Calculated properties

hcp Sn was studied in PBE+D2 (remark: doubtful), where its Fermi-surface average of vF equals 11.51 10⁵ m/s.